When iridium(III) iodide in No. 148 is calculated with vdW-DF-cx, the E$_{form}$ is -0.5 eV atom⁻¹.
When WTiSSe$_3$ in C2/m is calculated with r2SCAN+D3(BJ), the E$_{form}$ is -0.9 eV atom⁻¹.
When Ba4CoCuSi6 in Fmm2 is calculated with DFT (PBEsol), the E$_{form}$ is -0.4 eV atom⁻¹.
We ran r2SCAN meta-GGA on Pb$_3$Sn$_2$Se$_5$ in I4/mmm and found that its E$_{form}$ is -0.6 eV atom⁻¹.
We ran DFT (PBEsol) on In$_3$Ga$_2$NSb$_4$ in Imm2 and found that its E$_{form}$ is 0.1 eV atom⁻¹.
We ran RPA@r2SCAN on MgWN2 in P63/mmc and found that its E$_{form}$ is -1.0 eV atom⁻¹.
When Ti$_3$VRu$_4$ in P4/mmm is calculated with DFT (PBEsol), the E$_{form}$ is -0.6 eV atom⁻¹.
When Mn$_2$HfTeO$_8$ in Cmmm (spins ferromagnetic) is calculated with mBEEF, the E$_{form}$ is -2.2 eV atom⁻¹.